Simulation summary

gaseous Zn(nBu), name: butylzinc | G0W0@ωB97X-D3(BJ)//ωB97X-D3(BJ) (remark: not checked against measurements) | binding energy of occupied level 13 (counted from the highest, with levels of like energy grouped): 20.8 eV | binding energy of occupied level 14 (counted from the highest, with levels of like energy grouped): 22.9 eV | binding energy of occupied level 15 (counted from the highest, with levels of like energy grouped): 25.1 eV
gaseous Ti(C5Me5), name: (pentamethylcyclopentadienyl)titanium | G0W0@ωB97X-D3(BJ)//ωB97X-D3(BJ) (remark: not checked against measurements; a ground state's spin is unsure) | binding energy of occupied level 13 (counted from the highest, with levels of like energy grouped): 15.5 eV | binding energy of occupied level 14 (counted from the highest, with levels of like energy grouped): 17.0 eV | binding energy of occupied level 15 (counted from the highest, with levels of like energy grouped): 20.0 eV | binding energy of occupied level 16 (counted from the highest, with levels of like energy grouped): 22.9 eV | binding energy of occupied level 17 (counted from the highest, with levels of like energy grouped): 24.3 eV | binding energy of occupied level 18 (counted from the highest, with levels of like energy grouped): 26.9 eV
gaseous PtCl2(cod), name: dichloro(1,5-cyclooctadiene)platinum | G0W0@ωB97X-D3(BJ)//ωB97X-D3(BJ) (remark: not checked against measurements) | binding energy of occupied level 13 (counted from the highest, with levels of like energy grouped): 13.5 eV | binding energy of occupied level 14 (counted from the highest, with levels of like energy grouped): 14.0 eV | binding energy of occupied level 15 (counted from the highest, with levels of like energy grouped): 15.3 eV | binding energy of occupied level 16 (counted from the highest, with levels of like energy grouped): 15.7 eV | binding energy of occupied level 17 (counted from the highest, with levels of like energy grouped): 16.6 eV | binding energy of occupied level 18 (counted from the highest, with levels of like energy grouped): 17.7 eV
gaseous YCl3(OMe2), name: trichloro(dimethyl ether)yttrium | G0W0@ωB97X-D3(BJ)//ωB97X-D3(BJ) (remark: not checked against measurements) | binding energy of occupied level 13 (counted from the highest, with levels of like energy grouped): 23.7 eV | binding energy of occupied level 14 (counted from the highest, with levels of like energy grouped): 25.3 eV | binding energy of occupied level 15 (counted from the highest, with levels of like energy grouped): 32.9 eV | binding energy of occupied level 16 (counted from the highest, with levels of like energy grouped): 33.1 eV | binding energy of occupied level 17 (counted from the highest, with levels of like energy grouped): 34.6 eV
gaseous ZrMeF2, name: difluoro(methyl)zirconium | G0W0@ωB97X-D3(BJ)//ωB97X-D3(BJ) (remark: not checked against measurements) | binding energy of occupied level 13 (counted from the highest, with levels of like energy grouped): 38.4 eV | binding energy of occupied level 14 (counted from the highest, with levels of like energy grouped): 39.4 eV
gaseous Mo(CO)3(PMe3), name: tricarbonyl(trimethylphosphine)molybdenum | G0W0@ωB97X-D3(BJ)//ωB97X-D3(BJ) (remark: not checked against measurements) | binding energy of occupied level 13 (counted from the highest, with levels of like energy grouped): 14.7 eV | binding energy of occupied level 14 (counted from the highest, with levels of like energy grouped): 15.4 eV | binding energy of occupied level 15 (counted from the highest, with levels of like energy grouped): 15.8 eV | binding energy of occupied level 16 (counted from the highest, with levels of like energy grouped): 17.3 eV | binding energy of occupied level 17 (counted from the highest, with levels of like energy grouped): 17.8 eV | binding energy of occupied level 18 (counted from the highest, with levels of like energy grouped): 18.3 eV